Simulation summary

In2Ga2P3As in Amm2, neutral O interstitial, 32-atom cell by r2SCAN → displacement d_max of the most displaced host atom 0.465 Å
SrRhNiSb2 in P4/nmm by MACE-MPA-0 (machine-learned potential) → C44 33.89 GPa, νH 0.322, polycrystalline longitudinal elastic wave velocity vl 3.946 km/s, S-wave velocity of the polycrystalline material 2.021 km/s, Debye temperature from elastic wave velocities 241.6 K
Ni3ZnAl2 in P4/mmm by MACE-MPA-0 (machine-learned potential) → C44 110.2 GPa, νH 0.337
ordered In0.25Al0.75As0.25Sb0.75 in Pm, neutral antimony vacancy defect (Vac_Sb) (next to 2 Al and 2 In), 32-atom cell, from the pure elements by optB88-vdW (remark: doubtful: it includes the strain energy of another functional's geometry) → ΔEf 1.63 eV
ZrSeHI in R3m by r2SCAN+D3(BJ) → formation energy from the elements -1.24 eV per atom
Cs3RbK2Bi2 in P3m1, neutral Bi vacancy (next to 5 Cs, 3 K and 3 Rb), 32-atom cell by r2SCAN → computed widest band gap in the vicinity of the Fermi level 0.263 eV, computed gap between the highest occupied and lowest unoccupied levels 0.000 eV
MgNi4As2 in P42/mnm, neutral arsenic vacancy defect (Vac_As), 28-atom cell, from the pure elements by MACE-MPA-0 (machine-learned potential) → ΔEf 1.54 eV
Y2PdGe in Amm2, (010) surface, 3.9 Å film by PBEsol (remark: doubtful: the gap is so narrow that the bands may be crossed or inverted) → computed band gap Eg 0.14 eV
stannite Cu2ZnGeSe4, manganese replacing zinc (Mn_Zn), 1 in 4 by r2SCAN → net μ_spin per cell 4.999 μ_B, largest local spin magnetic moment μ_spin 4.376 μ_B
Sn2Zr3Se8 in C2/m, (110) surface, 13.3 Å film by HSE06 → E_vac − E_CBM 4.30 eV
Cu2SnTe3 in Imm2 by TASK → D(E) averaged from about 0.2 eV below to about 0.2 eV above EF 0.064 states/eV per atom
KIn2ClBr2 in I4/mmm, neutral potassium vacancy defect (Vac_K), 30-atom cell, from the pure elements by vdW-DF3-opt2 (remark: doubtful: it includes the strain energy of another functional's geometry) → ΔEf 3.21 eV